Task: estimate the r²SCAN on HSE06 geometries result for the O interstitial next to a Si-on-N antisite in β-silicon nitride in P63/m, no. 176 (charge 0, spin 1/2, on the N site with 3 Si at a mean 1.74 Å, about C1 symmetry, nucleus: Si with 4 N at 1.72 to 1.82 Å, 3.0 Å from the atom with the most spin) (remark: this charge is never the stable one; the isotropic part lacks core polarization).
Answer: isotropic HFCC of ²⁹Si -20.7 MHz and A_dip(²⁹Si) (A∥ = A_iso + 2A_dip) -0.70 MHz

Q: What does r²SCAN on HSE06 geometries give for C on Si's site next to Sb on Si's site in diamond cubic Si in Fd-3m (charge 0, spin 1/2, about C3v symmetry, nucleus: Si with 1 C at 1.94 Å and 3 Si at 2.36 to 2.41 Å, 1.94 Å from the atom with the most spin, mean of 3 alike) (remark: the isotropic part lacks core polarization)?
A: The isotropic HFCC of ²⁹Si is 11.4 MHz and the A_dip(²⁹Si) (A∥ = A_iso + 2A_dip) is -0.60 MHz.

Task: estimate the r²SCAN on HSE06 geometries result for B on C's site next to N on C's site in 4H-SiC in P63mc (4H polytype, charge +1, spin 1/2, on the hexagonal site of C and the quasi-cubic site of C, about C1 symmetry, nucleus: Si with 2 C at 1.87 Å, 1 N at 1.91 Å and 1 B at 1.92 Å, 1.92 Å from the atom with the most spin) (remark: the isotropic part lacks core polarization).
Answer: isotropic HFCC of ²⁹Si 20.6 MHz and A_dip(²⁹Si) (A∥ = A_iso + 2A_dip) -0.78 MHz

Task: estimate the DD-PBE0 on HSE06 geometries result for a vacant Si site in sinoite (disilicon dinitride oxide) (charge +1, spin 1/2, about C1 symmetry, nucleus: Si with 1 O at 1.62 Å and 3 N at 1.71 to 1.74 Å, 3.49 Å from the atom with the most spin) (remark: the state is in doubt; the isotropic part lacks core polarization).
Answer: isotropic HFCC of ²⁹Si 6.74 MHz and A_dip(²⁹Si) (A∥ = A_iso + 2A_dip) -0.31 MHz

Task: estimate the DD-PBE0 on HSE06 geometries result for the Pt interstitial in α-quartz silica (charge +1, spin 1/2, about C2 symmetry, nucleus: Si with 4 O at 1.60 to 1.64 Å, 3.28 Å from the atom with the most spin, mean of 2 alike) (remark: the isotropic part lacks core polarization).
Answer: isotropic HFCC of ²⁹Si 2.08 MHz and A_dip(²⁹Si) (A∥ = A_iso + 2A_dip) -0.35 MHz